DFT results

crystal & space group & theory & electron density of states mass [m_e] & effective density of conduction states at 300 K [per cm³] & distance to the next conduction band [eV] & hole mass [m_e] & hole density of states mass [m_e] & effective density of valence states at 300 K [per cm³] \\
\hline
strontium hexafluorozirconate & Fm-3m & r²SCAN & 14 & 1.4e+21 & 0.00 & 7.9 & 25 & 3.2e+21 \\
Pb4Te3S & P4/mmm & r2SCAN+rVV10 & 0.31 & 4.2e+18 & 0.56 & 0.19 & 0.31 & 4.4e+18 \\
SrBa3Te4 & Cmmm & r2SCAN+rVV10 & 0.83 & 1.9e+19 & 0.01 & 0.65 & 1.5 & 4.4e+19 \\
BeP2 & C2/c & r²SCAN & 1.3 & 3.9e+19 & 0.06 & 0.38 & 0.93 & 2.2e+19 \\